We ran PET-OMAD-S (machine-learned potential) on Be3Cd2Zn2Se7 [R3m] and found that its elastic constant C44 is 23.80 GPa, its Poisson's ratio (Hill average) is 0.309, its longitudinal speed of sound in a polycrystal is 4.360 km/s, its transverse speed of sound in a polycrystal is 2.291 km/s and its elastic Debye temperature is 274.5 K. We ran BLYP on MgBa2Se2Cl2 [I4/mmm] and found that its elastic constant C44 is -0.22 GPa.